gas-phase dissociative ionization e⁻ + Hf(OMe) → Hf + OCH3⁺ (rearranged) + 2 e⁻ | r²SCAN-D4//ωB97X-D3(BJ) (remark: not checked against measurements; an atom's spin-orbit lowering may be too small) | thermochemical reaction threshold ΔE(0 K): 12.56 eV
the gas-phase dissociative electron attachment e⁻ + In(OiPr)3 → In(OiPr)2 + OiPr⁻ | PBE0-D3(BJ)//ωB97X-D3(BJ) (remark: not checked against measurements) | thermochemical reaction threshold ΔE(0 K): 1.24 eV
NH2⁻ + RhF2 fragmentation channel in DEA to gaseous RhF2(NH2) | r²SCAN-D4//ωB97X-D3(BJ) (remark: not checked against measurements; a ground state's spin is unsure) | thermochemical reaction threshold ΔE(0 K): 1.66 eV
gas-phase EI fragmentation pathway RhS2 + e⁻ → RhS + S⁺ + 2e⁻ | r²SCAN-D4//ωB97X-D3(BJ) (remark: not checked against measurements; a ground state's spin is unsure; a species has a lower, rearranged form) | thermochemical reaction threshold ΔE(0 K): 14.14 eV
gas-phase dissociative ionization e⁻ + n-C3F7 → C3F6 + F⁺ + 2 e⁻, parent molecule: heptafluoropropyl radical | B2GP-PLYP-D3(BJ)//ωB97X-D3(BJ) (remark: not checked against measurements) | thermochemical reaction threshold ΔE(0 K): 19.85 eV
the gas-phase dissociative ionization e⁻ + PMe2 → PMe⁺ + CH3 + 2 e⁻ | PBE0-D3(BJ)//ωB97X-D3(BJ) (remark: not checked against measurements) | thermochemical reaction threshold ΔE(0 K): 11.77 eV
the gas-phase dissociative ionization e⁻ + IrCl3(OH) → IrCl2(OH) + Cl⁺ + 2 e⁻ | PBE0-D3(BJ)//ωB97X-D3(BJ) (remark: not checked against measurements; a ground state's spin is unsure) | thermochemical reaction threshold ΔE(0 K): 15.49 eV
reaction RuF2(OH)(g) + e⁻ → RuF(OH)(g) + F⁻(g) | r²SCAN-D4//ωB97X-D3(BJ) (remark: not checked against measurements) | thermochemical reaction threshold ΔE(0 K): 0.56 eV
gas-phase ion-pair formation e⁻ + GeH2MeCl → GeH2Me⁺ + Cl⁻ + e⁻ | r²SCAN-D4//ωB97X-D3(BJ) (remark: not checked against measurements) | thermochemical reaction threshold ΔE(0 K): 8.06 eV
dissociative electron attachment to gas-phase ReO2H yielding ReO2⁻ + H | B2GP-PLYP-D3(BJ)//ωB97X-D3(BJ) (remark: not checked against measurements; a ground state's spin is unsure) | thermochemical reaction threshold ΔE(0 K): 0.82 eV
gas-phase dissociative electron attachment e⁻ + MgH(OiPr) → Mg(OiPr)⁻ + H | PBE0-D3(BJ)//ωB97X-D3(BJ) (remark: not checked against measurements) | thermochemical reaction threshold ΔE(0 K): 1.57 eV
gas-phase electron-impact dissociative ionization e + CH2SH → HSCH⁺ + H + 2e, parent molecule: sulfanylmethyl radical | ωB97M-V//ωB97X-D3(BJ) (remark: not checked against measurements) | thermochemical reaction threshold ΔE(0 K): 12.37 eV
gas-phase dissociative electron attachment e⁻ + c-C3F6O → C3F5O⁻ (SMILES FC(F)(F)[C]1OC1(F)F) + F, parent molecule: hexafluoropropylene oxide | CCSD(T)//ωB97X-D3(BJ) (remark: not checked against measurements) | thermochemical reaction threshold ΔE(0 K): 2.37 eV
the gas-phase ion-pair formation e⁻ + NiO(OH) → NiO⁺ + OH⁻ + e⁻ | ωB97M-V//ωB97X-D3(BJ) (remark: not checked against measurements) | thermochemical reaction threshold ΔE(0 K): 10.86 eV
gas-phase dissociative electron attachment e⁻ + SiCl(NMe2)2 → Si(NMe2)2 + Cl⁻ | r²SCAN-D4//ωB97X-D3(BJ) (remark: not checked against measurements) | thermochemical reaction threshold ΔE(0 K): -0.40 eV
gas-phase EI fragmentation pathway GeF(OH)2 + e⁻ → Ge(OH)2 + F⁺ + 2e⁻ | PBE0-D3(BJ)//ωB97X-D3(BJ) (remark: not checked against measurements) | thermochemical reaction threshold ΔE(0 K): 20.54 eV
gas-phase dissociative electron attachment e⁻ + GaMe3(OMe2) → GaMe2(OMe2) + CH3⁻ | r²SCAN-D4//ωB97X-D3(BJ) (remark: not checked against measurements) | thermochemical reaction threshold ΔE(0 K): 3.19 eV
gas-phase dissociative electron attachment e⁻ + PH2Et → PHEt + H⁻ | B2GP-PLYP-D3(BJ)//ωB97X-D3(BJ) (remark: not checked against measurements) | thermochemical reaction threshold ΔE(0 K): 2.84 eV
electron-impact fragmentation of WCl2Br gas into the cation WClBr⁺ and the atomic anion Cl⁻ | r²SCAN-D4//ωB97X-D3(BJ) (remark: not checked against measurements) | thermochemical reaction threshold ΔE(0 K): 8.77 eV
gas-phase electron-impact dissociative ionization e + FeF3 → FeF2⁺ + F + 2e | ωB97M-V//ωB97X-D3(BJ) (remark: not checked against measurements) | thermochemical reaction threshold ΔE(0 K): 14.33 eV
gas-phase dissociative ionization e⁻ + PH2Me → PH2⁺ + CH3 + 2 e⁻ | B2GP-PLYP-D3(BJ)//ωB97X-D3(BJ) (remark: not checked against measurements) | thermochemical reaction threshold ΔE(0 K): 12.71 eV
gas-phase dissociative electron attachment e⁻ + MoMeF5 → MoF5 + CH3⁻ | PBE0-D3(BJ)//ωB97X-D3(BJ) (remark: not checked against measurements) | thermochemical reaction threshold ΔE(0 K): 1.10 eV
gas-phase dissociative electron attachment e⁻ + Ru(cod)(CO)3 → Ru(CO)3⁻ + cod, cod: 1,5-cyclooctadiene | ωB97M-V//ωB97X-D3(BJ) (remark: not checked against measurements) | thermochemical reaction threshold ΔE(0 K): 0.92 eV
dissociative electron attachment to gas-phase SiHCl2I yielding SiHClI⁻ + Cl | PBE0-D3(BJ)//ωB97X-D3(BJ) (remark: not checked against measurements) | thermochemical reaction threshold ΔE(0 K): 2.01 eV